rev-vdW-DF2 gives NH3 adsorbed on Rh(211) precovered with 1.7 acac per nm² (1.78 nm² cell, acac: acetylacetonate) a shortest N-Rh distance (adsorbate N, surface Rh) of 2.13 Å and a longest N–H bond in the adsorbed species of 1.04 Å.